Q: What does r2SCAN+rVV10 give for clean amorphous InGaZnO₄ with adsorbed B₂H₆ (coverage 0.86 per nm², intact) (remark: not checked against measurements; one small patch, and a learned potential made the glass; at best metastable, as a reacted form is lower in r2SCAN+rVV10)?
A: The adsorption energy (negative if bound) is -0.77 eV.